DFT results

With r²SCAN-D4//rev-vdW-DF2, we obtain for solid Lu(C9H19N2)(C5Me5)2 (C9H19N2 has SMILES CCC(=NC(C)C)[N-]C(C)C) (molecular crystal, space group P21/c, 4 formula units per primitive cell, hypothetical packing copied from the Y analogue) (remark: the same calculation in rev-vdW-DF2 missed its lab check on differences between like compounds) a static energy of sublimation ΔE_sub, phonons and molecular vibrations excluded of 130.3 kJ mol⁻¹, an enthalpy of sublimation at 298 K, estimated as the static sublimation energy minus 2RT of 125.4 kJ mol⁻¹ and a dispersion component (D4) of the static energy of sublimation of 92.1 kJ mol⁻¹.
With r2SCAN meta-GGA, we obtain for an O atom (bonded to 3 In; to 4 In without the defect; 2.54 Å from the defect) at an O vacancy (charge +2; the missing O was bonded to 3 In; nearest metals In at 2.2 Å, In at 2.4 Å, In at 2.6 Å, In at 3.0 Å and In at 3.4 Å) in In₂O₃ (amorphous) (remark: such values missed their lab check; a learned potential made the glass) a ¹⁷O quadrupolar coupling constant C_Q of 4.30 MHz and a quadrupole asymmetry parameter η of 0.44.
Calculations on an In atom (with a share of the trapped electrons; neighbours O at 2.15, 2.20, 2.26, 2.37 and 2.51 Å; nearest metal Ga at 2.81 Å; 1.71 Å from the defect) at an O vacancy with one H 2.6 Å away (charge -1; as H on metal; the missing O was bonded to 3 In and 1 Zn; the metals nearest to the vacant site are Ga at 1.7 Å, In at 1.7 Å, In at 2.5 Å, In at 2.9 Å and Zn at 3.2 Å) in amorphous 4:1:1 indium-gallium-zinc oxide with HSE06 ΔSCF on r²SCAN geometries (remark: not checked against measurements; a learned potential made the glass; metals trap two of the electrons, and in HSE06 such forms are almost never as stable as charge +1; without the cell's charged background, about 0.2 eV higher per unit of positive charge) yield an In 3d chemical shift in binding energy, referenced to the average of all In sites in the defect-free film of -0.37 eV.
Calculations on the band of the C-H stretch of CH2 bonded to C and Ir (the lower in wavenumber of 2 such; one mode per cell) at the reacting site after the step ZnEt* → Zn* + Et* (earlier: ZnEt2 dissociates at its bond to Et) on bare Ir(111) (1.0 nm² cell) with DFT (PBEsol) (remark: not checked against measurements; the product may have lower forms) yield an integrated IR absorption intensity per cell, polarised along the surface normal of 0.3 km/mol.